When trigonal Ru6MoW (#164) is calculated with PET-OMAD-S (machine-learned potential) (remark: without LO-TO splitting), the highest Γ-point phonon frequency is 265 cm^-1.

We ran r2SCAN-L on Mg_{Sc} in hexagonal Ir3ScB2 (#191) (25% Mg-doped) (remark: doubtful: the cells may differ in a second way, such as a distortion that only some of them made, so their differences needn't come from the stated change) and found that its density of electronic states g(E) within roughly 0.4 eV on either side of the Fermi level is 0.310 states/eV per atom.

We ran MACE-MPA-0+D3(BJ) (machine-learned potential) on triclinic Zn3Mg2S3O2 (#1) and found that its incompressibility is 79 GPa.

When a (010) slab of orthorhombic In2Mg2Ca3 (#71) (film 10.0 angstroms in thickness) is calculated with hybrid DFT (HSE06), the E_vac − EF is 3.5 eV.